DFT results

formula & symmetry & experiment & method & remark & ΔEf [eV per atom] \\
\hline
monoclinic YLaTa2O8 & C2 & - & MACE-MPA-0 (machine-learned potential) & - & -3.42 \\
rocksalt silicon carbide & - & SiC (β, cubic, F-43m): formation enthalpy = -65.3 kJ/mol, or -0.338 eV/atom (298 K) & GGA-PBE & doubtful: it includes the strain energy of another functional's geometry & 0.51 \\